Computed values

r²SCAN predicts that cleavage fracture on (0001) planes in lanthanum oxide (P3̄m1) (A-type structure, cut between atomic planes 1.79 Å apart, with O outermost on both sides) (remark: not checked against measurements) has a relaxed work of separation (both faces together, in the 1×1 cell) of 1.60 J/m², a rigid work of separation (both faces together, unrelaxed) of 1.623 J/m², a peak traction (in rigid separation) of 13.4 GPa, an opening at the peak traction of 0.45 Å and a rigid work of separation per broken bond of 0.68 eV. one-shot HSE06 on r2SCAN+rVV10 orbitals and geometries gives a Pca2_1 ZrO₂ (100) slab in vacuum (6 cation layers) (P ∥ c, 2 × (O → NH) per face, 26 Å² cell) (remark: not checked against measurements; sensitive to the arrangement of H) a change in ionisation energy from the bare film (from the bulk band edge, mean of both faces) of -1.86 eV. LAK on r2SCAN geometries predicts that a Ga atom (bonded to 4 O; 2.26 Å from the defect) at interstitial H (charge -1; as a hydroxyl; nearest metals Ga at 2.3 Å, Zn at 2.4 Å, Zn at 2.7 Å, Ga at 2.8 Å and In at 2.9 Å) in underdense amorphous InGaZnO₄ of density 5.53 g/cm³ (remark: such values missed their lab check; a learned potential made the glass; metals trap two of the electrons, and in HSE06 such forms are almost never as stable as charge +1) has a quadrupole coupling C_Q of ⁷¹Ga of 21.5 MHz. RPBE predicts that a 4-atom Rh cluster on TiN(111), with a full layer of NH in the places of the next N (unreacted with the surface) (remark: the same calculation in r2SCAN+rVV10 missed its lab check; rests on an intact structure that is metastable against reacting with the surface; an idealized termination; the flat form isn't level) has an energy of the heaped or upright form less the flat-lying form of -2.64 eV. r²SCAN gives a Hg substitutional on In (HgIn) in bixbyite indium oxide (+1 charge state, on the indium site with 6 oxygen neighbors between 2.13 and 2.23 Å) a Bader charge of O (mean over 2 atoms 4.6 Å from the defect's centre) of -1.27 e. HSE06 gives In on Hf's site in HfZrO4 (P21) (an ordered alloy, with the pure elements as reservoirs) (remark: a hybrid suits this metal reservoir poorly; not checked against measurements) a formation energy with Fermi level in mid gap of 6.36 eV, a most stable charge with Fermi level in mid gap of -1 e, a formation energy with Fermi level at valence band top (charge +1) of 7.25 eV and a formation energy with Fermi level at valence band top (charge -1) of 9.23 eV. ωB97M-V//ωB97X-D3(BJ) gives the gas-phase ion-pair formation e⁻ + AlCpCl2 → AlCpCl⁺ + Cl⁻ + e⁻ (remark: not checked against measurements) a thermochemical threshold energy at 0 K of 7.10 eV. r2SCAN+rVV10 predicts that a free-standing (110) film of 16 cation layers cut from zinc blende (F-43m) AlN (hkl relative to a 4.4 Å × 4.4 Å × 4.4 Å cell, unpassivated) (remark: this method missed its lab check) has a change from the bulk in the spacing between cation layers 1 and 2 (counted from the surface, mean of both faces) of -15.5 %, a change from the bulk in the spacing between cation layers 2 and 3 (counted from the surface, mean of both faces) of 3.9 %, a change from the bulk in the spacing between cation layers 3 and 4 (counted from the surface, mean of both faces) of -1.0 %, a change from the bulk in the spacing between cation layers 4 and 5 (counted from the surface, mean of both faces) of 0.4 %, a change from the bulk in the spacing between cation layers 5 and 6 (counted from the surface, mean of both faces) of -0.1 % and a change from the bulk in the spacing between cation layers 6 and 7 (counted from the surface, mean of both faces) of 0.0 %. r2SCAN on r2SCAN+rVV10 geometries gives a Sn atom (in C8H26N4Sn; bonded to 4 N, and to O of the surface) of reacted Sn(NMe2)4 (turned into C8H26N4Sn (with H2 from the slab, on O)) on α-quartz SiO₂(0001) with a geminal silanol surface concentration of 9.7 × 10¹⁴ cm⁻² (surface coverage 0.70 nm⁻²) (remark: other products may be lower) a Bader charge of Sn (ground state) of 2.25 e, a Bader charge of Sn (with the core hole, counting its charge) of 2.46 e and an adsorbate's gain of Bader electrons with the core hole (which overstates the charge transfer) of 0.17. r2SCAN-D4//ωB97X-D3(BJ) predicts that gaseous VBr2⁻ (quintet, anion of: vanadium dibromide) has an electronic energy of the triplet relative to the quintet of 0.60 eV. r²SCAN gives P on N's site in BN (F-43m) (neutral) a distance from P to B (the 4 nearest B) of 1.77 Å and a stretching force constant between P and B (the 4 nearest B) of 24.7 eV/Å². PBEsol on r2SCAN geometries gives Co on N's site in Mo2N (I41/amd) (remark: not checked against measurements; the host's order may not be its lowest; the perfect host can distort, which makes this less sure) a solution energy (against bulk Co and N2) of 4.22 eV. transition-state theory on RPBE//r2SCAN+rVV10 predicts that the etch step *OH + *OH → *O + H2O(g) (H2O forming from OH and a neighbouring OH; once the site has reacted with 2 HF) on bare α-Al2O3(0001) (1.37 nm² cell) (remark: not checked against measurements; the initial surface may have a lower form; the products lie above the transition state) has a log10 of the rate constant of crossing the barrier in s⁻¹ (25 °C) of -5.5, a log10 of the rate constant of crossing the barrier in s⁻¹ (250 °C) of 2.8 and a log10 of the rate constant of crossing the barrier in s⁻¹ (600 °C) of 7.2. a collision-limit estimate on r2SCAN-D4//PBE0-D3(BJ) with Lindemann falloff predicts that the gas-phase reaction Ru(PF3)5 → Ru(PF3)4 + PF3 (remark: not checked against measurements) has a log10 of an upper bound on the rate constant in s⁻¹ (300 °C, in 100 Pa of N2) of 2.9. r2SCAN+rVV10 gives vacancy-compensated Y-doped Pca2₁ Hf₀.₅Zr₀.₅O₂, Y on 6.25% of cation sites and vacancies on 1.56% of O sites (one Hf₁₅Zr₁₅Y₂O₆₃ quasi-random supercell as a single-domain (111) film, equibiaxial strain of -3%, Voigt axes set with 1 on the long axis and 3 on the polarization vector counted from the fluorite structure) (remark: not checked against measurements) an elastic constant C11 of 424 GPa, an elastic constant C22 of 407 GPa, an elastic constant C33 of 391 GPa, an elastic constant C23 of 140 GPa, an elastic constant C13 of 156 GPa and an elastic constant C12 of 192 GPa. vdW-DF2 gives Hf(OiPr)4 adsorbed on bare Mo(110) (molecular adsorbate, areal density 0.65 nm⁻²) (remark: the same calculation in r2SCAN+rVV10 missed its lab check; counts from the monomer, though the vapour can be largely dimers) an adsorption energy (negative if bound) of -2.10 eV. transition-state theory on rev-vdW-DF2//r2SCAN+rVV10 predicts that the reaction [C4H11O3Si]* + Mo(CO)6 → [C4H11O3Si]Mo(CO)5* + CO at a full inhibitor layer of butyltrihydroxysilane (bound by Si(nBu)(OH)3 + NH2* → SiC4H11O3* + NH3; 3.4 per nm²), less one molecule per cell, on a-Si₃N₄ with 4.3 NH₂/nm² and 4.3 NH/nm² (1.16 nm² slab cell, gas phase at 10 Pa) (remark: not checked against measurements; an unconfirmed saddle; its edge-sharing tetrahedra may be unusually reactive; one patch of a glass that a learned potential made; the reference layer relaxed to a lower form; the slab has a lower form; with estimated vibrations) has a Arrhenius activation energy of the reaction from the adsorbed state (250 °C) of 1.44 eV, a log10 of the rate constant of the reaction from the adsorbed state in s⁻¹ (250 °C) of -2.3, a log10 of the reverse rate constant in s⁻¹ (250 °C) of 6.9 and a log10 of the reaction probability per collision (250 °C) of -12.7. RPBE predicts that F in hcp Ru at the symmetric tilt grain boundary with boundary plane (112̄1) and rotation axis [11̄00] (one impurity atom per 0.84 nm²) (remark: the same calculation in r2SCAN missed its lab check) has a segregation energy from a substitutional site in bulk Ru (negative if bound) (most stable site) of -1.06 eV. r²SCAN gives interstitial N diffusion in tungsten (Im3̄m) (path: the lowest for long-range travel) a migration barrier of 0.84 eV. ωB97M-V//ωB97X-D3(BJ) predicts that gaseous Zn(SiCl3) (name: (trichlorosilyl)zinc) (remark: not checked against measurements) has an adiabatic ionization energy of 7.23 eV. r²SCAN predicts that a freestanding 0.87-nm-diameter nanowire oriented along the [100] direction of silver (Fm3̄m) (temperature 300 K, axial current flow, 14 atoms in the 1D unit cell) (remark: not checked against measurements) has a ballistic conductance (Fermi level shifted by -0.2 eV) of 4.21 G₀, a ballistic conductance (Fermi level shifted by -0.1 eV) of 5.43 G₀, a ballistic conductance (Fermi level shifted by +0.1 eV) of 7.91 G₀ and a ballistic conductance (Fermi level shifted by +0.2 eV) of 7.73 G₀. r²SCAN gives an Ru atom inserted into amorphous Al₂SiO₅ (q = +3, average of the lowest-energy sites of the cells) (remark: a learned potential made the glass) a Bader charge of Ru of 1.55 e and a net spin moment of 2 μB. HSE06 predicts that a Si atom (bonded to 3 Si at 2.35 to 2.45 Å; 2.4 Å from the defect's centre; 3.3 Å into the Si from the interface) at a Si vacancy (charge -1; spin moment 1 μB; 1.8 Å into the Si from the interface) in a stack of Si₄O₅N₂ on (001)-oriented Si (remark: one small model of the interface) has an intrinsic-atomic-orbital (IAO) charge of Si (ground state) of -0.18 e. r2SCAN with semicore states gives an In atom (bonded to 6 O at 2.12 to 2.30 Å) in amorphous indium-gallium oxide (3:1 In:Ga) (defect-free, melt-quenched sample 4) (remark: such values missed their lab check, which had only other elements; a learned potential made the glass) a quadrupole coupling C_Q of ¹¹⁵In of 163 MHz. r²SCAN gives an O atom (bonded to 2 In and 2 Zn; 3.21 Å from the defect) at interstitial H (charge +1; as a hydroxyl; nearest metals Zn at 2.5 Å, In at 2.6 Å, Ga at 2.7 Å, In at 2.8 Å and Zn at 2.9 Å) in a-In–Ga–Zn–O with cation ratio In:Ga:Zn = 1:1:4 (remark: not checked against measurements; a learned potential made the glass; without the cell's charged background, about 0.2 eV higher per unit of positive charge; with the core hole its sign may differ) an initial-state O 1s binding-energy shift (relative to its element's mean in the defect-free film) of -0.02 eV and an initial-state O 1s binding-energy shift (relative to the same atom without the defect) of -0.11 eV. dielectric-dependent range-separated hybrid r2SCAN gives substrate-free 1L 2H-WS₂ with one Cr adatom a most stable charge with Fermi level in mid gap of 1 e, a highest stable charge of 1 e and a lowest stable charge of 0.00 e. PBEsol gives a 2-atom Sb cluster on graphene (lowest form found, unreacted with the surface) (remark: the same calculation in r2SCAN+rVV10 missed its lab check) a binding energy per atom against isolated adatoms (positive if bound) of 1.76 eV, an energy to detach one atom as an isolated adatom of 3.51 eV and a binding energy per atom against free atoms (positive if bound) of 1.80 eV. optB88-vdW//rev-vdW-DF2 gives surface decomposition of SiH₃OCH(CH₃)₂* to SiH₂OCH(CH₃)₂* + H* on the Si termination of TiSi₂(111) in the C54 phase (remark: not checked against measurements) a reaction energy (each species adsorbed separately) of -0.48 eV. transition-state theory on HSE06-D3(BJ)//r2SCAN+rVV10 predicts that the ligand transfer F* + SiCl2(CH3)2 → Cl* + SiFCl(CH3)2, which hands Cl to a top Mg atom (originally bonded to 5 F) on MgF₂ (110) (1.58 nm² surface cell) (remark: r2SCAN+rVV10 missed its lab check on barriers) has a log10 of the rate of crossing the barrier in s⁻¹ (from the gas at 1 Torr, per free site, 250 °C) of 1.3, a log10 of the rate of crossing the barrier in s⁻¹ (from the gas at 1 Torr, per free site, 350 °C) of 1.1, a log10 of the rate constant of crossing the barrier in s⁻¹ (from the adsorbed state, 150 °C) of 0.9, a log10 of the rate constant of crossing the barrier in s⁻¹ (from the adsorbed state, 250 °C) of 3.0 and a log10 of the rate constant of crossing the barrier in s⁻¹ (from the adsorbed state, 350 °C) of 4.4. RPBE//r2SCAN+rVV10 gives the reaction As (second layer) + Ge (top layer) → As (top layer) + Ge (second layer) (direct exchange between the top two layers; the two bonded atoms swap places directly, with no adatom or vacancy to help) on otherwise bare Si(001)-2×1 surface with a full top layer of Ge atoms (2.36 nm² surface cell) (remark: not checked against measurements) a reaction energy of -0.41 eV. r2SCAN+rVV10 predicts that one CO molecule in Si₄O₅N₂ in the amorphous state (most favorable site in one cell, center to nearest glass atom 3.04 Å before insertion, shortest contact after insertion 2.93 Å for C–O, no thermal motion) (remark: a learned potential made the glass; for the intact gas, which may also react with the glass; a lower site may be missing) has a harmonic wavenumber of the guest with the glass held still (highest mode) of 2180 cm-1, a harmonic wavenumber of the guest with the glass held still (2nd highest mode) of 140 cm-1, a harmonic wavenumber of the guest with the glass held still (3rd highest mode) of 110 cm-1, a harmonic wavenumber of the guest with the glass held still (4th highest mode) of 90 cm-1, a harmonic wavenumber of the guest with the glass held still (5th highest mode) of 80 cm-1 and a harmonic wavenumber of the guest with the glass held still (6th highest mode) of 60 cm-1. HSE06 ΔSCF predicts that a Si atom (bonded to 4 O at 1.60 to 1.65 Å; 2.5 Å into the amorphous SiO2 from the Si0.75Ge0.25/SiO2 interface at the channel's lower face) in a stack of HfO2/SiO2 on Si0.75Ge0.25(001) strained to Si (remark: atoms' shifts narrowly missed their lab check; one small model of the interface; the alloy is an ordered stand-in; the frozen core made Si's shifts 12% too large in test molecules; includes this model's interface dipole) has a core-level Si 2p binding-energy shift (relative to the mean line inside the Si0.75Ge0.25) of 3.17 eV.